Calculated properties

Task: estimate the r2SCAN result for the (023) YMgZrN3 surface (Cmcm).
Answer: E_surf 0.56 J m⁻²

Task: estimate the r2SCAN result for the (001) surface of V8GaC4 (C2/m).
Answer: E_surf 2.51 J m⁻²

Task: estimate the r2SCAN result for the (101) LiPt2Al surface (I4/mmm).
Answer: E_surf 1.70 J m⁻²

Task: estimate the r2SCAN result for the (31-1) surface of Ca3TbAlTi3O12 (Pc).
Answer: E_surf 1.39 J m⁻²

Q: What does r2SCAN give for the (10-11) Ti2AlC MAX phase surface?
A: The E_surf is 2.26 J m⁻².

Q: What does r2SCAN give for the (111) BaCoO3 surface (Pm-3m) (remark: perhaps lowered by a distortion)?
A: The E_surf is 0.61 J m⁻².

Task: estimate the r2SCAN result for the (100) Mn7Cu2Ga3 surface (Immm).
Answer: E_surf 1.39 J m⁻²

Task: estimate the r2SCAN result for the (112) Co2Pd4P surface (P4/mmm).
Answer: E_surf 1.42 J m⁻²

Task: estimate the r2SCAN+rVV10 result for the (11-22) Tl4In2Se5 surface (P31m).
Answer: E_surf 0.38 J m⁻²

Q: What does r2SCAN give for the (116) Mn4Rh2AlGe surface (I4mm)?
A: The E_surf is 1.54 J m⁻².

Q: What does r2SCAN give for the (001) surface of Cu2ZnCr8TiS16 (P-4m2)?
A: The E_surf is 0.64 J m⁻².

Q: What does r2SCAN+U give for the (112) CuNiGeO4 surface (Imma)?
A: The E_surf is 1.39 J m⁻².

Task: estimate the r2SCAN+rVV10 result for the (20-1) InGaS3 surface (Cc).
Answer: E_surf 0.58 J m⁻²

Q: What does r2SCAN give for the (101) Rb2K3Ag4TbCu4F32 surface (P4) (remark: perhaps lowered by a distortion)?
A: The E_surf is 0.31 J m⁻².

Q: What does r2SCAN give for the (210) Mn2BeSi3 surface (P4mm) (NM calculation)?
A: The E_surf is 2.61 J m⁻².

Task: estimate the r2SCAN result for the (01-12) Al2CO surface (R-3m).
Answer: E_surf 1.63 J m⁻²

Q: What does r2SCAN give for the (105) surface of Mn2Ru2Al (I4/mmm)?
A: The E_surf is 2.22 J m⁻².

Task: estimate the r2SCAN+rVV10 result for the (011) NO2 surface (P1).
Answer: E_surf 0.16 J m⁻²

Task: estimate the r2SCAN result for the (0001) Mg19SbCN9S2 surface (P63/mmc) (remark: may be polar).
Answer: E_surf 1.38 J m⁻²

Q: What does r2SCAN+rVV10 give for the (101) needle-like SrHfSe3 surface (Pnma)?
A: The E_surf is 0.47 J m⁻².

Q: What does r2SCAN give for the (20-21) surface of Ti3N (P6322)?
A: The E_surf is 2.51 J m⁻².

Task: estimate the r2SCAN result for the (110) TaMn surface (P4/nmm).
Answer: E_surf 2.30 J m⁻²

Task: estimate the r2SCAN result for the (10-10) CsZr3F13 surface (P-3m1).
Answer: E_surf 0.23 J m⁻²

Task: estimate the r2SCAN result for the (107) surface of ZrMn2Fe6 (I41/amd).
Answer: E_surf 2.05 J m⁻²